Q: What does r2SCAN+rVV10 with HSE06 band edges give for the MgBe₂N₂(0001)/ZnO(112̄0) heterojunction?
A: The valence-band edge of MgBe₂N₂ above that of ZnO is 1.60 eV and the conduction-band edge of MgBe₂N₂ above that of ZnO is 4.51 eV.